tetragonal PbTiO3, (110)-plane biaxial strain: -0.8% / PBE0 / computed band gap 3.6 eV
ZrTa2W2Cr (C2/m, No. 12) / r²SCAN / density of states within about 0.2 eV of the Fermi level 0.453 states/eV per atom
tetragonal perovskite PbVO3, antiferromagnetic order between adjacent (110) planes / LDA (remark: doubtful: it includes the strain energy of another functional's geometry) / energy relative to the ferromagnetic start -16.17 meV per V atom
MgGeSSe (R3m) / PBEsol / bulk modulus 66 GPa
L12-ordered Fe3Pd, antiferromagnetic order between adjacent (111) planes / PBE / density of states within about 0.4 eV of the Fermi level 1.470 states/eV per atom / largest spin moment on one atom 2.430 μB
Sn2Si4C5Ge (Pm, No. 6) / PBEsol / volume 13 Å³ per atom
anti-Ruddlesden-Popper Sr4P2O, (001)-plane biaxial strain: +4.5% / PBE+D3 / volume 28 Å³ per atom
PtNiGeSi (Pm, No. 6) / PBE / lattice constant a 5.435 Å / lattice constant b 3.575 Å / lattice constant c 6.009 Å / density 10.08 g/cm³ / mean distance to the nearest neighbour 2.376 Å / β of the conventional cell 90.24 °
RuCo2Ni2Si10 (R-3m, No. 166), (0001)-plane biaxial strain: +1% / PBEsol / computed band gap 0.0 eV
LaPbAlNbO6 (F-43m, No. 216) / MACE-MPA-0 (machine-learned potential) / volume 12 Å³ per atom
Bi2RuFeO6 (C2/m, No. 12) / r²SCAN / lattice constant a 5.913 Å / lattice constant b 5.437 Å / lattice constant c 7.899 Å / density 8.774 g/cm³ / mean distance to the nearest neighbour 2.029 Å / β of the conventional cell 90.84 °
InN (P-6m2, No. 187) / MACE-MPA-0 (machine-learned potential) / energy relative to the wurtzite structure 488.2 meV/atom
In2SbF (P-6m2, No. 187), P = 4 GPa / LDA / computed band gap 0.0 eV
ZnGe2SnO5 (P3m1, No. 156) / LDA (remark: doubtful: it includes the strain energy of another functional's geometry) / formation energy -1.4 eV per atom
W2MoReS8 (P3m1, No. 156) / r2SCAN+D3(BJ) / volume 18 Å³ per atom
Bi8Te9 (R-3m), -1% biaxial strain in the (0001) plane / r2SCAN+D3(BJ) / energy relative to the unstrained cell 1.497 meV/atom / mean in-plane stress, positive in tension -0.697 GPa
Ba2LaNbO6 (C2/m, No. 12), (010) biaxial strain, ε_∥ = -2.4%, ε_⊥ = 0 / HSE03 / computed band gap 4.4 eV
Zr3Si3N8 (R-3m, No. 166) / PET-OMat-S+D3(BJ) (machine-learned potential) / shear modulus (Hill average) 63.67 GPa / Young's modulus (Hill average) 174.2 GPa / elastic constant C11 299.2 GPa / elastic constant C12 181.6 GPa / elastic constant C13 148.3 GPa / elastic constant C33 430.6 GPa
diamond (C), -3% strain applied along the [001] axis / LDA / energy relative to the unstrained cell 17.13 meV/atom / uniaxial stress, positive in tension -32.61 GPa
MgSiO3 (R3c, No. 161) / PBEsol / elastic Debye temperature 990.9 K [experiment: MgSiO3 (phase not stated): Debye temperature 710 K]
MnI2, atomically thin sheet / PBE / net magnetic moment 0.0 μB per atom
ZrCo2P12 (C2/c) / PBE / formation energy -0.4 eV per atom
Sn8SiC (Imm2, No. 44) / PBE / volume 30 Å³ per atom
CdZnTe2 (R3m, No. 160), (0001)-plane biaxial strain: -2.4% / bond-order (force field) / energy relative to the unstrained cell 7.298 meV/atom / mean in-plane stress, positive in tension -1.707 GPa